PBE0 gives BeAl2O4 [P63mc] a magnetic moment per atom of 0.0 μ_B/atom.
HSE06 gives OsP4 [C2/c] a computed lowest direct bandgap of 1.44 eV. In experiments on OsP4 (h, triclinic, P-1), the band gap is 0.6 eV (powder, 450 to 500 K, thermal gap, twice the resistivity activation energy, resistivity vs temperature).
r2SCAN+rVV10 gives B4C [Cm] a formation energy of -0.1 eV atom⁻¹. Measurements on B4C (R-3m) find a formation enthalpy of -71 kJ/mol (298 K).
r2SCAN gives BaCu2Ge2 [I4/mmm] a magnetic moment per atom of 0.0 μ_B/atom.
DD-r2SCANH with spin-orbit coupling predicts that InPaF6 [Cmme] has a minimum direct energy gap less the fundamental gap with the dielectric-dependent hybrid DD-r²SCANH of 0.00 eV.
r2SCAN gives ZrPdZn2 [Cmcm] a modulus of elasticity in shear of 24 GPa and a Young's modulus (Y) of 67 GPa.
r2SCAN gives Rb6SrS4 [P63mc] a formation energy of -1.4 eV atom⁻¹.
r2SCAN+D4 predicts that YGaTe2 [R-3m] has a theoretical density of 5.57 g/cm^3 and an energy relative to competing phases of 99 meV/atom.
r2SCAN gives LiBePO4 [I-4] a computed lowest direct bandgap of 7.87 eV.
PBE predicts that La2Si2O7 [C2/m] has a formation energy of -3.2 eV atom⁻¹.
r2SCAN gives Mg2Be3Si [P63/mmc] an atomic volume of 13 A^3/atom.
r2SCAN gives VCo2Ga5 [P42/m] a largest local moment of 2.09 μB, a saturation magnetisation μ_0M_s of 0.00 T, a magnitude of the spin polarisation of the Fermi-level density of states of 0.0 % and a lowest energy among non-FM spin configurations, referenced to FM of -48.5 meV per magnetic atom.